First-principles data

Pb₇Si₃ in R3m
functional: hybrid DFT (HSE06)
enthalpy of formation: 0.41 eV atom⁻¹

Ga₃PSb₂ in I-4m2
functional: DFT (r2SCAN)
remark: without LO-TO splitting
highest Γ-point phonon frequency: 323 cm^-1

NaAgSe in Cmme
functional: DFT-PBEsol
enthalpy of formation: -0.51 eV atom⁻¹

GeSi5C6 in C222
functional: DFT (r2SCAN)
Voigt–Reuss–Hill shear modulus: 196.2 GPa
E_VRH: 454.2 GPa
polycrystalline Poisson's ratio ν (Hill average): 0.157
Vickers hardness H_V from an empirical formula: 29.63 GPa
longitudinal sound speed in the polycrystalline material: 11.38 km/s

KNaIn₂Si₂ in P4mm
functional: DFT (r2SCAN)
mean atomic volume: 26.7 Å3/atom

WTe2 in R3m, -1.5% biaxial strain in the (0001) plane
functional: rev-vdW-DF2
mean atomic volume: 25.3 Å3/atom

CsSnTe₃ in P-1
functional: DFT-PBEsol
bulk modulus B: 12 GPa

2H-ZnS, -1.5% uniaxial strain along [1-100]
functional: Stillinger-Weber (force field)
total energy per atom referenced to zero strain: 0.943 meV/atom
uniaxial stress (tension positive): -1.013 GPa

Pb₃SnSe₃Te in R3m
functional: DFT (r2SCAN)
hole effective mass (harmonic mean over directions): 0.126 m_e

CaInI₃ in Cmcm
functional: DFT (r2SCAN)
mean atomic volume: 40.2 Å3/atom

Ga₄AlAsP₄ in R3m
functional: SOGGA
electron effective mass m*: 0.36 m_e

CaOCl in C2/m
functional: MN15-L
remark: doubtful
hole effective mass (harmonic mean over directions): 2.673 m_e

Nb₂Ni in I4/mcm, +2.4% biaxial strain in the (100) plane
functional: LAK
density of states within about 0.2 eV of the Fermi energy: 1.021 states/eV per atom

Ir₃Co in Pm-3m
functional: HSE12s
remark: doubtful: a missing or small moment may come from starting with too little spin, or none
lowest zone-centre optic mode frequency (negative when imaginary): 83.59 cm^-1

AgHgSc₂Au₄Si₄ in Imm2
functional: PET-MAD-S 1.6 (machine-learned potential)
bulk modulus B: 96 GPa

BaPt₃P in P4mm
functional: DFT-PBEsol
density of states within about 0.2 eV of the Fermi energy: 0.609 states/eV per atom
Voigt–Reuss–Hill shear modulus: 40.13 GPa
E_VRH: 109.6 GPa
elastic modulus C11: 173.0 GPa
elastic modulus C12: 91.40 GPa
elastic modulus C13: 130.6 GPa

GaIn₃As₂PSb in Pm
functional: BEEF-vdW
enthalpy of formation: -0.15 eV atom⁻¹

CNH₆F in R3m
functional: vdW-DF3-opt1
lowest zone-centre optic mode frequency (negative when imaginary): 121.1 cm^-1

half-Heusler ErPtBi, +2% biaxial strain in the (001) plane
functional: DFT-PBEsol
average Fermi velocity: 0.696 10⁵ m/s
spin polarisation of the electronic states near the Fermi level: -90.35 %
largest on-site spin moment: 2.620 μB
average in-plane stress (tensile positive): 2.831 GPa

BaWAs₃ in C2/m, at 1.5 GPa
functional: DFT-PBEsol
remark: without LO-TO splitting
highest Γ-point phonon frequency: 291 cm^-1

IrAgCuAl in F-43m
functional: DFT (LDA)
lowest zone-centre optic mode frequency (negative when imaginary): 137.1 cm^-1

Mg₂ScPd₃ in P4/mmm
functional: PET-OMAD-S (machine-learned potential)
enthalpy of formation: -0.78 eV atom⁻¹

Si2N2O in Cmc21, +0.8% biaxial strain in the (100) plane
functional: hybrid DFT (HSE06)
calculated energy band gap: 6.52 eV

Cs₃AuC₄N₄ in R3c
functional: DFT (r2SCAN)
mean atomic volume: 25.4 Å3/atom

BaB₂PbO₆ in R-3
functional: DFT (r2SCAN)
lowest zone-centre optic mode frequency (negative when imaginary): 79.12 cm^-1

MgZnGeS₄ in I-4, -2.4% uniaxial strain along [110]
functional: DFT-PBEsol
static dielectric constant κ: 8.7

RuPtO₄ in Cmmm, +2.4% biaxial strain in the (001) plane
functional: hybrid DFT (HSE06)
remark: doubtful: the run may have ended in a false, metastable or unconverged electronic or spin state
density of states within about 0.2 eV of the Fermi energy: 0.216 states/eV per atom

VNbSiGe in Pmm2
functional: hybrid DFT (HSE06)
mean atomic volume: 14.9 Å3/atom

MgSbO₂F in P2₁/m, +2% uniaxial strain along [001]
functional: DFT (LDA)
mean atomic volume: 12.7 Å3/atom

Pt₂Cu₃Ni₃ in Fmmm
functional: DFT (r2SCAN)
net magnetization: 0.30 μB/atom

HfZr₄ in Immm, +2% biaxial strain in the (010) plane
functional: hybrid DFT (HSE06)
density of states within about 0.2 eV of the Fermi energy: 0.611 states/eV per atom
total energy per atom referenced to zero strain: 11.67 meV/atom
average in-plane stress (tensile positive): 3.900 GPa

TaIrRhNi in Pmmm
functional: DFT (r2SCAN)
density of states within about 0.2 eV of the Fermi energy: 0.773 states/eV per atom
average Fermi velocity: 2.906 10⁵ m/s
intraband plasma frequency ω_p (isotropic average): 4.387 eV
direction-averaged resistivity scaling figure of merit (ρ_0λ): 10.20 10⁻¹⁶ Ω m²